Calculated properties

Task: estimate the ωB97M-V//ωB97X-D3(BJ) result for gaseous RuH2 (name: ruthenium dihydride).
Answer: change in cation energy upon geometry optimization from the neutral structure (cation rearranges) -1.09 eV